Simulation summary

r2SCAN predicts that F guest atoms at the symmetric (11-21)[1-100] tilt boundary of hcp Ru (on Ru sites, solute coverage 2.39 atoms/nm²) (remark: the solute changed the boundary's structure) has a shortest F-Ru contact of 2.23 Å, a fluorine solute charge by Bader partitioning of -0.71 e and a change in grain boundary normal expansion with respect to the clean boundary of -0.05 Å.